Calculated properties

C4MoTiZr2 [R3m], neutral C self-interstitial, supercell size: 32 atoms, reference: pure elements
functional: MACE-MPA-0 (machine-learned potential)
ΔE_f: 3.02 eV

Sc3Sn [Pm-3m], (111) surface, 10.3 Å film
functional: rev-vdW-DF2
vacuum work function: 3.90 eV